{"compound": "amorphous HfO2 with 6.7 OH/nm²", "system": "inhibitor layer of pentanenitrile (bound by BuCN + H* → C5H10N*), 1.19 nm² surface unit cell", "method": "HSE06-D3(BJ)//r²SCAN+rVV10", "remark": "r2SCAN+rVV10 missed its lab check on layers' densities and losses; one patch of a glass that a learned potential made; this layer may not form", "differential reaction energy per molecule between coverages of 0 and 0.8 nm⁻² [eV]": -1.46, "differential reaction energy per molecule between coverages of 0.8 and 1.7 nm⁻² [eV]": -1.69, "differential reaction energy per molecule between coverages of 1.7 and 2.5 nm⁻² [eV]": -1.31, "differential reaction energy per molecule between coverages of 2.5 and 3.3 nm⁻² [eV]": -1.45, "differential reaction energy per molecule between coverages of 3.3 and 4.2 nm⁻² [eV]": -0.90}
{"compound": "polar orthorhombic (Pca21) HfO2 with 12.5% Ce on the cation sites, the dopants filling adjacent cation planes in turn, normal to the a axis", "system": "unstressed Hf28Ce4O64 supercell, single-domain, long axis labelled 1, positive 3 along the polarization relative to the fluorite parent phase", "method": "r²SCAN+rVV10", "remark": "not checked against measurements", "second-order elastic constant C44 [GPa]": 93, "second-order elastic constant C55 [GPa]": 91, "second-order elastic constant C66 [GPa]": 127}
{"compound": "aqueous Ge(GeH3)2(OH)-SiH3 + HF reaction (Ge–Si cleavage, SiGe cluster model)", "system": "with 3 extra water molecules treated explicitly, 1 mol L⁻¹ etchant, direct pathway involving no adduct", "method": "ωB97M-V/SMD//B3LYP-D4", "remark": "this method missed its lab check; the change with temperature is unreliable; ωB97M-V's barriers for Ge and SiGe are far above those from measured etch rates", "overall free-energy barrier ΔG‡ (80 °C, largest climb from the reactants or any earlier minimum) [kJ mol⁻¹]": 160.8, "log10 of the pseudo-first-order Eyring rate constant per bond in s⁻¹ at 80 °C and 1 mol/L etchant": -10.9}
{"compound": "B in place of one Si atom 2.7 Å below the Si-terminated hexagonal MoSi2(10-11) surface", "method": "BEEF-vdW on rescaled rev-vdW-DF2 geometries", "remark": "the same calculation in rev-vdW-DF2 missed its lab check on pure metals", "reaction energy of B-for-Si substitution by BH3 gas, with 3/2 H2(g) and solid Si as by-products [eV]": 0.56, "E_segr from a like site at 4.5 Å depth to this site (negative if exothermic) [eV]": 0.00}
{"compound": "Mg-Ta co-doped h-BN-like GaN (25% Mg, 12.5% Ta of cation sites), constrained to be planar", "system": "zero external stress, random alloy modelled by one Ga30Mg12Ta6N48 SQS", "method": "r²SCAN+rVV10", "remark": "not checked against measurements", "lattice constant a [Å]": 3.422, "cell parameter c [Å]": 4.493}
{"compound": "freestanding Hf0.5Zr0.5O2 membrane with (111) faces and 2 cation layers, derived from the polar oIII polymorph (Pca2_1)", "system": "polarized along c, alternating planes of hafnium and zirconium, 4 oxygen per 45 Å² of each face exchanged for 2 fluorine apiece", "method": "r²SCAN+rVV10", "remark": "not checked against measurements; it may have no barrier to the lower form; only metastable; the k-mesh can miss a band edge", "electron affinity (EA) based on the bulk conduction band edge, on the face with positive polarisation charge [eV]": 5.18, "χ (bulk CBM, P⁻ surface) [eV]": 5.61}
{"compound": "the aqueous half-reaction [RuF4(H2O)2]⁻ + e⁻ ⇌ [RuF4(H2O)2]²⁻", "method": "ωB97M-V/C-PCM//B3LYP-D4 with no outer waters and a literature proton hydration energy", "remark": "the same calculation in ωB97M-V/SMD missed its lab check", "standard reduction potential E° versus the standard hydrogen electrode [V]": -1.19}
{"compound": "Si(100)-(2×1), with one H on each dimer atom", "system": "etch step (*Si)2(*SiH)Si(OH) + H2O(g) → (*Si)2Si(OH)2 + *SiH2 (H2O breaking the Si-Si dimer bond), 1.18 nm² cell", "method": "rev-vdW-DF2//r²SCAN+rVV10", "remark": "r2SCAN+rVV10 missed its lab check on barriers", "energy barrier from the adsorbed state [eV]": 1.29, "ETS − E_separated reactants [eV]": 0.88, "reverse reaction barrier [eV]": 1.88}